DFT results

w-boron nitride in No. 186 by DFT-LDA (remark: doubtful: it includes the strain energy of another functional's geometry) -> ΔE relative to P63/mmc -43.21 meV per atom